## MgPtCuIn (F-43m)
PBEsol+SOC results
enthalpy of formation: -0.4 eV per atom

## HgAsOSe (C2, No. 5)
DFT-PBEsol results
enthalpy of formation: -0.5 eV per atom

## ordered Zn0.5Cd0.5AlBr4 (P1, No. 1)
DFT (LDA) results
enthalpy of formation: -1.4 eV per atom

## hexagonal La2O3 (P-3m1)
DFT-r2SCAN results
enthalpy of formation: -3.8 eV per atom
observed: formation enthalpy -1793.7 kJ/mol (A-type, 298 K)

## Pb2SnS2Te (P-3m1)
DFT-PBEsol results
enthalpy of formation: -0.4 eV per atom

## AgGeSiP3 (Cm, No. 8)
DFT-r2SCAN results
enthalpy of formation: -0.1 eV per atom

## Ca2LaFeO6 (Fm-3m, No. 225)
DFT-HSE06 results
remark: not the ground state
enthalpy of formation: -2.2 eV per atom

## KIBr (C2/m, No. 12)
DFT-r2SCAN results
enthalpy of formation: -1.4 eV per atom

## ordered WSi0.5Ge1.5 (C2, No. 5)
DFT-r2SCAN results
enthalpy of formation: 0.2 eV per atom

## ScPb2TaO6 (Amm2, No. 38)
DFT-PBEsol results
enthalpy of formation: -2.4 eV per atom

## ScHgZnAl (F-43m, No. 216)
PET-OMAD-S (machine-learned potential) results
enthalpy of formation: -0.3 eV per atom

## CaAg3Al2 (Cmmm, No. 65)
DFT-HSE06 results
enthalpy of formation: -0.3 eV per atom